First-principles data

clean molybdenum (110) surface, inhibitor layer of methoxytrimethylsilane (bound by SiMe3(OMe) → SiC4H11O* + ½ H2), surface cell area 1.54 nm² | rev-vdW-DF2//r2SCAN+rVV10 (remark: r2SCAN+rVV10 missed its lab check on layers' densities and losses) | reaction energy per added molecule from 0 to 0.7 per nm² -1.12 eV | reaction energy per added molecule from 0.7 to 1.3 per nm² -0.88 eV | reaction energy per added molecule from 1.3 to 2 per nm² -1.24 eV | reaction energy per added molecule from 2 to 2.6 per nm² -0.96 eV
amorphous SiO₂ bearing 4.1 silicon-bound CH₃ groups per square nanometer, F atom (in F2N; bonded to N; one of 2 alike) of reacted NF3 (split into CH3F2N (with CH3 from the slab, with no bond to the surface) and F (on Si)), adsorbate coverage of 0.69 per nm² | PBEsol ΔSCF on r2SCAN+rVV10 geometries (remark: its lab check passed, but had no case like this; one small patch, and a learned potential made the glass; other products may be lower) | E_B(F 1s) (adsorbate-free surface E_vac = 0, calibrated to one experimental line) 692.48 eV
amorphous InGaZnO4, O atom (of a hydroxyl; neighbours In at 2.15 Å (which has 6 O), Zn at 2.25 Å (5 O), In at 2.31 Å (6 O); H at 0.975 Å; 0.97 Å from the defect) at interstitial H (charge -1; as a hydroxyl; nearest metals Ga at 2.7 Å, In at 2.8 Å, In at 2.8 Å, Zn at 2.9 Å and In at 2.9 Å) | HSE06 on r2SCAN geometries (remark: such values missed their lab check; a learned potential made the glass; it may ionize in a larger cell; metals trap two of the electrons, and in HSE06 such forms are almost never as stable as charge +1) | NQCC C_Q for ¹⁷O -5.75 MHz | asymmetry parameter η of the electric field gradient tensor 0.53
non-crystalline Si₃N₄ with 4.3 surface NH₂ and 4.3 surface NH per square nanometer, HfCl4 adsorbed on a full inhibitor layer of butyltrihydroxysilane (bound by Si(nBu)(OH)3 + NH2* → SiC4H11O3* + NH3; 3.4 per nm²), surface cell area 1.16 nm² | ωB97M-V//r2SCAN+rVV10 (remark: not checked against measurements; includes a rearrangement of the surface; it binds more strongly between the inhibitors; one patch of a glass that a learned potential made; the slab has a lower form) | energy change on adsorption of the intact molecule (negative if bound) -1.37 eV
atomic H on the Ru(0001) surface, the most weakly bound atom of an adsorbed layer of 15.7 H atoms/nm² (9 per cell), with the others left on the surface, most stable site | rev-vdW-DF2 | smallest of the three hydrogen vibration frequencies in the rigid-lattice approximation 837 cm^-1 | H vib. freq. (fixed host, 2nd highest of 3 modes) 840 cm^-1 | H vib. freq. (fixed host, max. of 3 modes) 1140 cm^-1
substitutional Cr on the Mo site in freestanding 2H-MoTe₂ monolayer | rev-vdW-DF2 (remark: its spin or shape changed in this method; a lower bound, as the guest's own compounds aren't counted; not checked against measurements) | formation energy in charge state 0, Mo-rich conditions, with Cr in equilibrium with bcc Cr 0.65 eV | formation energy in charge state 0, Te-rich conditions, with Cr in equilibrium with bcc Cr 0.12 eV
am-HfO₂ with a surface OH concentration of 6.7 per nm², C atom (bonded to H and 2 O) of intact adsorbed HCOOH, adsorbate coverage of 0.84 per nm² | r2SCAN+rVV10 (remark: one small patch, and a learned potential made the glass; at best metastable, as a reacted form is lower) | internuclear distance of the carbon-hydrogen bond 1.10 Å | d_min(C–O) 1.23 Å | longest C–O bond 1.29 Å | Δz above the uppermost heavy atom of the adsorbate-free surface -0.6 Å
regular Al–O bond near the interface between amorphous In₃GaZn₂O₈ and amorphous Al₂O₃ on top of it, 0.1 Å into the amorphous In3GaZn2O8 from interface 1, total charge 0, reaction: Al-O + H2 → Al-H + H-O | RPBE (remark: one path at one site in one model; not checked against measurements) | relative energy of the initial state (zero: separated neutral site and H₂ gas molecule) 1.13 eV | E_TS relative to neutral site + H₂(g) 3.00 eV | final-state energy on the reaction path, measured from the unreacted neutral site and isolated H₂ 1.99 eV
elemental silicon, Au_Si, charge 0, spin 1/2, about C1 symmetry, nucleus: Si with 3 Si at 2.30 to 2.36 Å and 1 Au at 2.38 Å, 3.95 Å from the atom with the most spin | HSE06 (remark: not the lowest state that a search found; the ground state is unsure) | spin density integrated over the atom's Voronoi cell 0.063 electrons | PAW-sphere s spin population of the atom 0.002 electrons | p-orbital spin population in the atom's PAW sphere 0.021 electrons | integrated d spin density inside the atomic PAW sphere 0.003 electrons
one Cd atom on free-standing graphene with a single C vacancy, where it lands | r2SCAN+rVV10 | Bader partial charge of cadmium 0.41 e | Cd magnetic moment (Hirshfeld) 0.67 Bohr magnetons | net spin magnetization 2 Bohr magnetons | shortest Cd-C distance 2.31 Å
trigonal Al₃Ni₂ in P3̄m1, (0001) facet, outer planes as cut: Al/Ni/Al/Ni at depths of 0.0/1.0/1.7/2.4 Å, axes: 4.0 × 4.0 × 4.9 Å | RPBE//rev-vdW-DF2 (remark: not checked against measurements) | work function Φ 4.19 eV
MoOI4 adsorbed on Mo/Si-terminated tetragonal MoSi2(110) | detailed balance with unit sticking on RPBE//rev-vdW-DF2 (remark: the same calculation in rev-vdW-DF2 missed its lab check on binding energies) | log10 k_des(200 °C) in s⁻¹ -23.5 | log10 k_des(300 °C) in s⁻¹ -16.1 | log10 k_des(400 °C) in s⁻¹ -10.9
layered hexagonal (held flat) GaN with Mg on 25% of the cation sites and Hf on 25% of the cation sites, stress-free, one quasi-random Ga24Mg12Hf12N48 cell | r2SCAN+rVV10 | volume/cation 23.95 Å3 | lattice parameter ratio c/a 1.293
clean Si(001)-2x1, one Ga in the nearest non-bonded like site of the top layer, reaction PH3(g) → PH2* + H* (dissociative adsorption) at the two atoms of one dimer (bare Si and bare Si), 2.36 nm² supercell | rev-vdW-DF2//r2SCAN+rVV10 (remark: r2SCAN+rVV10 missed its lab check on barriers; the adsorbed state is at another site) | barrier height referenced to the adsorbed state 0.77 eV
clean Cu₂O(111) surface, ordered monolayer of the thiol C11H24S (R-SH → RS* + H*, R = undecyl, H* on a surface anion) | r2SCAN+rVV10 on rev-vdW-DF2 geometries (remark: not checked against measurements; a non-stoichiometric surface may be more stable; a small difference, which magnifies errors; at one density or more, the molecules pull a cation off the surface, and may etch it; at one density or more, includes a rearrangement of the surface) | differential reaction energy per molecule from 3.23 to 4.84 molecules/nm² (negative = favorable) -2.6 eV
amorphous WO3 with 4.1 OH per nm² (a model of tungsten's native oxide) versus amorphous SiO2 with 4.1 OH per nm², initial uptake of tricarbonyl(trimethylenemethane)ruthenium after the inhibitor trimethoxy(propyl)silane (100 Pa; a full layer wherever it stays), precursor at 10 Pa | transition-state theory on r2SCAN+rVV10 (no better than guessing on published processes) (remark: this method missed its lab check on sticking probabilities; first steps on ideal surfaces, not a film's selectivity; one patch of a glass that a learned potential made; the reference surface relaxed to a lower form; the slab has a lower form; this approach missed its lab check on selectivity; uptake on oxidised W is rough) | log₁₀ of the uptake-rate ratio of oxidized W to SiO₂ at 150 °C -7.3
Dy2O3 in Ia-3, interstitial B | DD-RSH-CAM (remark: a lower state may be missing; this method missed its lab check) | q_max (stable charge states) 3 e | lowest stable charge state -1 e
otherwise H-covered GaN(0001), reaction NH3(g) + C2H5* → NH2* + C2H6(g) (exchange with a surface group; the molecule's H atom bonds to the surface group's C atom, and the rest of the molecule stays on the surface) at a surface Ga atom, H on three top atoms in four, a neighbouring Ga bears H, 1.05 nm² cell | rev-vdW-DF2//r2SCAN+rVV10 (remark: not checked against measurements) | barrier height referenced to the adsorbed state 1.78 eV | energy of the transition state above the separated reactants 0.07 eV | reverse barrier from the adsorbed products 1.07 eV
clean Si(001)-2×1 at an in-plane strain of +1.5%, reaction Ge (second layer) + Si (top layer) → Ge (top layer) + Si (second layer) (direct exchange between the top two layers; the two bonded atoms swap places directly, with no adatom or vacancy to help), 2.44 nm² supercell | r2SCAN+rVV10 (remark: a bare dimer is flat rather than buckled in some state; on this stretched face a flat dimer may be lower) | zero-point correction to the activation barrier -0.04 eV | ZPE(final state) − ZPE(initial state) 0.00 eV
a shorted capacitor of wurtzite AlN (0001) between Co-ended CoSi2(001) electrodes, 8 cation planes thick, fluorite-type CoSi2 strained to fit the film, abrupt single-domain model | r2SCAN+rVV10 (remark: this method missed its lab check; an electrode reconstructed; includes any change in the interface's bonding) | n-type SBH difference between polarization states (away from minus toward the electrode) 1.42 eV | n-type Schottky barrier shift for P away from the electrode relative to P toward it, rescaled to a thick ferroelectric layer 1.50 eV | effective screening length λ_eff 0.049 Å